Compound  System  Method  Remark  Log10 of the uptake rate on Cu(111) over that on SiOCH (250 °C)
bare Cu(111) versus methylated amorphous SiO2 (a model of SiOCH), with 2.8 Si-CH3 and 1.4 OH per nm²  initial uptake of bis(ethylcyclopentadienyl)ruthenium after the inhibitor butanethiol (100 Pa; a layer with a one-molecule gap in each cell wherever it stays), precursor at 10 Pa  transition-state theory on optB88-vdW//r2SCAN+rVV10 (no better than guessing on published processes)  r2SCAN+rVV10 missed its lab check on sticking probabilities; first steps on ideal surfaces, not a film's selectivity; one patch of a glass that a learned potential made; the slab may have a lower form; this approach missed its lab check on selectivity; uptake on Cu(111) may be too high; uptake on SiOCH may be too high  -4.0